Simulation summary

* alpha-PbO2-type SnO2 (Pbcn), (100) surface, 9.5 Å film: DFT (PBE) (remark: doubtful: it includes the strain energy of another functional's geometry) surface formation energy 1.72 J/m2
* NiCu$_{2}$Al$_{3}$ (10$\bar{1}$0) surface (P$\bar{3}$m1, no. 164), 14.3 Å film: optB86b-vdW (remark: doubtful: it includes the strain energy of another functional's geometry) surface formation energy 1.53 J/m2
* TiVSi4 (Amm2), (010) surface, 5.1 Å film: DFT-LDA surface formation energy 2.27 J/m2
* LaCu$_{2}$ (11$\bar{2}$0) surface (P6/mmm, no. 191), 8.5 Å film: DFT (PBEsol) surface formation energy 1.31 J/m2
* SrPd$_{2}$Ge$_{2}$ (100) surface (I4/mmm, no. 139), 8.7 Å film: MACE-MPA-0 (machine-learned potential) surface formation energy 0.81 J/m2
* alpha-quartz silicon dioxide (0001) surface, 9.1 Å film: PW91 (remark: doubtful: it includes the strain energy of another functional's geometry) surface formation energy 2.33 J/m2; vs experiment: SiO2 (quartz, P3121): mean surface energy = 0.78 J/m² (powder)
* Ni$_{3}$Al$_{4}$ (001) surface (C2/m, no. 12), 9.1 Å film: DFT (PBEsol) surface formation energy 1.63 J/m2
* MnVO$_{4}$ (100) surface (Cmmm, no. 65), 12.7 Å film: SevenNet-l3i5 (machine-learned potential) surface formation energy 0.86 J/m2
* HfTi$_{2}$V$_{2}$N$_{5}$ (001) surface (Immm, no. 71), 15.0 Å film: DFT (PBEsol) surface formation energy 2.83 J/m2
* InGaAlAs$_{3}$ (11$\bar{2}$0) surface (P3m1, no. 156), 6.3 Å film: revPBE+D3(BJ) (remark: doubtful: it includes the strain energy of another functional's geometry) surface formation energy 0.88 J/m2
* Rh2O3(II)-type indium(III) oxide (010) surface, 8.3 Å film: DFT (PBEsol) surface formation energy 1.42 J/m2
* marcasite FeTe2 (Pnnm), (010) surface, 9.2 Å film: PW91 (remark: doubtful: it includes the strain energy of another functional's geometry) surface formation energy 1.00 J/m2
* ordered In$_{0.5}$Al$_{0.5}$N (11$\bar{2}$0) surface (P3m1, no. 156), 8.3 Å film: PET-OMat-S (machine-learned potential) surface formation energy 1.33 J/m2
* ordered Sn$_{0.5}$Si$_{0.5}$O$_{2}$ (110) surface (C222$_{1}$, no. 20), 10.2 Å film: MACE-MPA-0+D3(BJ) (machine-learned potential) surface formation energy 0.53 J/m2
* elemental silver (111) surface, 4.8 Å film: PET-OMat-S (machine-learned potential) surface formation energy 0.70 J/m2; vs experiment: Ag (Fm-3m): mean surface energy = 1.14 J/m² (crystal-vapour)
* IrCu (11$\bar{2}$0) surface (P$\bar{6}$m2, no. 187), 6.6 Å film: DFT (PBEsol) surface formation energy 2.51 J/m2